First-principles data

short-circuited Pt(111)/wurtzite AlN(0001)/Pt(111) capacitor, 12 cation planes thick, fcc Pt strained to fit the film, abrupt single-domain model; r2SCAN+rVV10 (remark: not checked against measurements); lower principal strain of the electrode to fit the film (positive if tensile): -3.5 %; higher principal strain of the electrode to fit the film (positive if tensile): -3.5 %
a shorted capacitor of wurtzite AlN (0001) between Ti-ended TiN(111) electrodes, 6 cation planes thick, rock-salt TiN strained to fit the film, abrupt single-domain model; r2SCAN+rVV10 (remark: not checked against measurements); lower principal strain of the electrode to fit the film (positive if tensile): 3.9 %; higher principal strain of the electrode to fit the film (positive if tensile): 3.9 %
NbN/AlN/NbN stack in short circuit ((0001)-oriented wurtzite film, N-terminated (111) electrodes), 8 cation planes thick, rock-salt NbN strained to fit the film, abrupt single-domain model; r2SCAN+rVV10 (remark: not checked against measurements); lower principal strain of the electrode to fit the film (positive if tensile): -0.4 %; higher principal strain of the electrode to fit the film (positive if tensile): -0.4 %
short-circuited IrAl/BaTiO₃/IrAl (001) heterostructure with Ir-terminated IrAl and with BaTiO₃ in the tetragonal P4mm phase, 17 cation planes thick, ending in BaO, CsCl-type IrAl strained to fit the film, abrupt single-domain model; r2SCAN+rVV10 (remark: not checked against measurements); lower principal strain of the electrode to fit the film (positive if tensile): -6.2 %; higher principal strain of the electrode to fit the film (positive if tensile): -6.2 %